Formula, Symmetry, Case, Functional, Remark, Result
alpha-quartz GeO2, -, "(H(i)–Al(Ge)) defect complex, charge 0, C1 symmetry, local vibrational mode: the highest of 6, mainly a stretch of O-H", r2SCAN, -, "kinetic energy distribution (KED) fraction for the H atom in the defect 0.94; modal KE fraction (O neighbour, 0.98 Å from defect H) 0.06; angle of the mode eigenvector to the crystallographic c axis at the defect's hydrogen atom 81 degrees"
Al3Nb, #139, "germanium diffusion by exchange with a vacancy, substituting for Al, as a complex with a vacant Al site", RPBE on r²SCAN geometries, not checked against measurements; activation energies built on it missed their lab check, "E_m in the (001) plane 1.05 eV; upper bound on the migration barrier for three-dimensional diffusion 1.34 eV; peak energy of the highest impurity–vacancy exchange step, measured from the most strongly bound impurity–vacancy pair 0.83 eV"
"fluorinated rutile SnO2(110), with 4.7 terminal F and 4.7 bridging F per nm²", -, "recoil ejection of O from the surface, kick along the outward normal to the O atom, which has 3 O-Sn bonds to the surface and lies 2.02 Å below the highest atom, 1.29 nm² cell at 0 K, one trajectory after a recoil of 9.171 eV", r²SCAN molecular dynamics, -, m(O) within the atomic spheres at t = 5.19 fs 0.00 μB; m(O) within the atomic spheres at t = 10.84 fs 0.00 μB; m(O) within the atomic spheres at t = 16.76 fs 0.00 μB; m(O) within the atomic spheres at t = 27.05 fs 1.31 μB; m(O) within the atomic spheres at t = 40.04 fs 1.49 μB; m(O) within the atomic spheres at t = 54.34 fs 1.58 μB
amorphous HfO2 on an amorphous In2O3 substrate, -, Hf atom (bonded to 5 O at 1.89 to 2.17 Å; 3.2 Å from the defect's centre; 2.2 Å into the amorphous HfO2 from the interface) at an O vacancy with 2 La in place of 2 Hf beside it (charge +2; 1.5 Å into the amorphous HfO2 from the interface) in a stack, r²SCAN ΔSCF on HSE06 geometries, atoms' shifts narrowly missed their lab check; one small model of the interface; includes a wider rearrangement of the stack; the frozen core made Hf's shifts 21% too large in test molecules, "Hf 4f BE shift (reference: mean peak position inside the amorphous HfO2, defect absent) -0.01 eV"
"SiO2(101) (α-cristobalite, 4.9 single silanols/nm²)", -, "band of the O-H stretch of hydrogen-bonded OH bonded to Si (the higher in wavenumber of 2 such; one mode per cell) at the reacting site after the step O-MoCl4* + H2O → O-MoCl3(OH)* + HCl (earlier: MoCl5 binds at O-H and loses Cl as HCl), lateral cell size 1.6 nm²", r²SCAN+rVV10, such values missed their lab check in r2SCAN+rVV10; the product may have lower forms, harmonic vibrational wavenumber ν̃ 3651 cm-1; harmonic frequency with H replaced by D 2660 cm-1
"aqueous conversion of [TiO(C2H4NO2)2(OH)2]²⁻ (distorted octahedral, singlet, ligand bound by 2 amine N and 1 carboxyl O) to [TiO(C2H4NO2)2(OH)2]²⁻ (octahedral, singlet, ligand bound by 1 amine N and 2 carboxyl O)", -, "ligand, in any protonation state: glycinate", r²SCAN-D4/SMD//B3LYP-D4 with no outer waters, not checked against measurements, standard Gibbs free energy change at 25 °C -5.6 kJ mol⁻¹
interstitial O2 in amorphous InGaZnO_x (In:Ga:Zn = 3:1:1), -, -, HSE06, "a learned potential made the glass; not checked against measurements, and a related check on crystals missed", standard deviation over sites beside voids of the effective correlation energy U 0.38 eV
Si, #227, "substitutional Al on the Si site at the 90° Shockley partial dislocation, Burgers vector 1/6⟨112⟩, line along ⟨110⟩, glide plane (111), core structure: glide set, with the single-period reconstruction, one defect per 15.4 Å of line", r2SCAN, this method missed its lab check, "defect–dislocation binding energy at E_F = E_V + 0.08 eV, positive for attraction 0.47 eV; defect–dislocation binding energy at E_F = E_V + 0.59 eV, positive for attraction 0.47 eV"
YF3(010) with one added YF3 unit, -, "reaction YCl* + F* + SiCl4(g) → YCl2* + SiFCl3(g) at the added Y atom (originally bonded to 6 F), lateral cell area of 1.66 nm²", rev-vdW-DF2//r²SCAN+rVV10, not checked against measurements, reaction energy of ligand uptake -0.12 eV
gaseous IrH(CH3O)Cl3, -, -, PW6B95-D3(BJ)//ωB97X-D3(BJ), "the singlet is spin-contaminated, so the true gap may be twice this; strong spin-orbit coupling is left out", E_S − E_T 15.0 kJ mol⁻¹
"V_O defect in amorphous Ga-Zn oxide, Ga/Zn = 1/1", -, mean value over the sites, DD-PBE0 + transition-state theory with r²SCAN prefactors, a learned potential made the glass; not checked against measurements; in r2SCAN it would probably ionise first at most sites; a larger cell would probably lower r2SCAN's barrier at some sites, "log10(k/s⁻¹) for the lowest-barrier vacancy jump at 100 °C, q = 0 -12.7; log10(k/s⁻¹) for the lowest-barrier vacancy jump at 250 °C, q = 0 -5.1; log10(k/s⁻¹) for the lowest-barrier vacancy jump at 400 °C, q = 0 -0.9"
the gas-phase protolysis Zr(CH3O)Cl3 + CH3OH → Zr(CH3O)2Cl2 + HCl, -, -, ωB97X-D3(BJ), -, entropy of reaction at 298 K and 1 bar -8.9 J/(mol K); zero-point vibrational energy contribution to the heat of reaction -11.2 kJ mol⁻¹
amorphous 3:1:2 indium-gallium-zinc oxide, -, "O atom (neighbours Ga at 1.92 Å (which has 5 O), Zn at 2.07 Å (4 O), In at 2.12 Å (4 O), Zn at 2.25 Å (5 O); 3.31 Å from the defect) at an O vacancy (charge 0; the missing O was bonded to 3 In; nearest metals In at 1.9 Å, In at 1.9 Å, In at 2.3 Å, Zn at 3.5 Å and Zn at 3.5 Å)", r²SCAN with a full core hole, such values missed their lab check; a learned potential made the glass, chemical shift of the O K absorption edge onset vs. the same atom with the defect absent -0.59 eV; O K-edge XAS spectral centroid relative to that of the same atom in the absence of the defect 0.05 eV
oxygen-vacancy–hydrogen complex near the interface of an amorphous HfO2 film on amorphous Al2O3, -, "5.0 Å deep in a-Al2O3, measured from interface 1", HSE06, one site in one model; the passivant doesn't stay bonded at the defect; this method missed its lab check, "isotropic 27Al hyperfine splitting constant of the atom bearing the most spin density, in the +2 charge state 321.0 MHz"
α-Al2O3, -, "(Zr(Al)–F(O)) defect complex, charge -1, spin 1/2, about C1 symmetry, nucleus: O with 4 Al at 1.86 to 1.99 Å, 3.27 Å from the atom with the most spin", HSE06, -, ¹⁷O Fermi contact term -22.2 MHz; ¹⁷O anisotropic HFCC A_aniso (A∥ = A_iso + 2A_aniso) -2.33 MHz; e²qQ/h for ¹⁷O 2.38 MHz; quadrupolar asymmetry parameter η_Q 0.50; spin-up minus spin-down electron count in the atom's Voronoi cell 0.025 electrons; s-orbital spin population in the atom's PAW sphere 0.002 electrons
amorphous gallium zinc oxide with an atomic Ga:Zn ratio of 2:1, -, "O atom (bonded to 2 Ga and 1 Zn; 3.33 Å from the defect) at an O vacancy holding one H (charge -1; as H on metal; the missing O was bonded to 2 Ga and 1 Zn; nearest metals Ga at 1.4 Å, Zn at 1.8 Å, Ga at 2.2 Å, Ga at 3.1 Å and Ga at 3.2 Å)", LAK on r²SCAN geometries, such values missed their lab check; a learned potential made the glass; metals trap two of the electrons, ¹⁷O NMR quadrupolar coupling parameter C_Q 5.03 MHz
the aqueous oxidation of the Zn-Te bond of Zn(OH)(H2O)2-TeH (a cluster model of ZnTe) by Br2, -, "3 further explicit waters, etchant at 1 mol/L, multistep oxidation", ωB97M-V/C-PCM//B3LYP-D4, this method missed its lab check; a structure keeps a stray imaginary mode; includes the metal's uptake of water; the metal may hold too few waters, G(product complex) − G(separated reactants) at 25 °C -205.9 kJ mol⁻¹
hexagonal BN, -, "(C(N)–Be(B)) defect complex, at the measured lattice, charge +1, spin 1/2, about Cs symmetry, nucleus: B with 3 N at 1.44 to 1.46 Å, 1.46 Å from the atom with the most spin, mean of 2 alike, the lower in isotropic coupling's size of 2 such", r²SCAN on HSE06 geometries, in a test radical the isotropic part was over 25% off the all-electron value, isotropic hyperfine parameter a for ¹¹B -11.7 MHz; ¹¹B anisotropic hyperfine constant b (A∥ = a + 2b) 2.82 MHz
reactant complex of the gas-phase abstraction Sc(Me-amd)Cp2 + OH → Sc(CH3NC(CH3)NCH2)Cp2 + H2O, -, "doublet; Me-amd: N,N'-dimethylacetamidinate", ωB97X-D3(BJ), -, "entropy difference ΔS vs. free reactants (298 K, 1 bar) -103.0 J/(mol K); r(Sc–O) for the extra bond linking the two reactants 1.90 Å; MBO of the extra Sc–O bond between the two reactants 0.93; Hirshfeld partial charge summed over the first reactant's atoms 0.29 e; total spin population on the atoms of the first reactant 1.00"
Al vacancy near the interface of SiO2 on polar Al0.25Ga0.75N surfaces, -, "0.6 Å into the Al0.25Ga0.75N from interface 1, the metal face, (0001), of Al0.25Ga0.75N against SiO2, at a site bonded to 3 N + 1 O", HISS, one site in one model; shallow levels aren't counted; the defect moves or rebonds away from this site; includes a wider rearrangement of the stack, "stable defect charge at E_F − E_V = 0, with E_V that of Al0.25Ga0.75N 4 e; q(E_F = E_CBM), Al0.25Ga0.75N -3 e"
"La2O3(0001) (hexagonal, hydroxylated, 10.0 OH/nm²)", -, "surface O atom (bonded to H and 2 La, and to Ti of the adsorbate; 0.1 Å above the adsorbate-free surface's top heavy atom) beside the adsorbed product of the step O-Ti(NMe2)3* + H2O → O-Ti(NMe2)2(OH)* + HNMe2 (earlier: Ti(NMe2)4 binds at O-H and loses NMe2 as HNMe2), at a coverage of 0.83/nm²", HSE06 ΔSCF on r²SCAN+rVV10 geometries, "its lab check passed, but had no case like this; one of several forms of this termination; the surface is metastable, as it has a lower form; the product may have lower forms; a little less sure, as it converged slowly", "O 1s core ionization energy (relative to the vacuum level of the surface with no adsorbate, calibrated using one experimental peak) 534.68 eV"
amorphous indium gallium oxide with an atomic In:Ga ratio of 1:1, -, "O atom (bonded to 1 In and 2 Ga; 2.93 Å from the defect) at an O vacancy holding one H (charge -1; as H on metal; the missing O was bonded to 1 In and 2 Ga; nearest metals Ga at 1.6 Å, Ga at 1.6 Å, In at 2.3 Å, In at 3.4 Å and Ga at 3.6 Å)", r2SCAN, "not checked against measurements; a learned potential made the glass; metals trap two of the electrons, and in HSE06 such forms are almost never as stable as charge +1; without the cell's charged background, about 0.2 eV higher per unit of positive charge; with the core hole its sign may differ", initial-state O 1s core-level binding energy shift relative to the O average in the defect-free film -0.42 eV; initial-state O 1s core-level shift (CLS) from the same atom's binding energy in the pristine structure -0.22 eV
"fluorinated (111) facet of bixbyite-structured Y2O3 carrying 3.1 bridging fluorine atoms per square nanometer, after taking up 2.1 HF per square nanometer", -, "reaction HF(g) → HF(surface, split or whole), lateral cell area of 1.94 nm²", rev-vdW-DF2//r²SCAN+rVV10, not checked against measurements, "cumulative average reaction energy up to this coverage, starting from zero -2.18 eV; mean differential reaction energy over the coverage step from 1.0 per nm² to this coverage -2.15 eV"
"bare p(2×2) reconstruction of Ge(100), dimers buckled", -, "reaction ZrCl4 → ZrCl3* + Cl* (dissociative adsorption), 1.28 nm² slab cell", rev-vdW-DF2//r²SCAN+rVV10, r2SCAN+rVV10 missed its lab check on barriers, activation barrier relative to the adsorbed state 0.21 eV; transition-state energy relative to the separated reactants -0.69 eV; reverse barrier 0.02 eV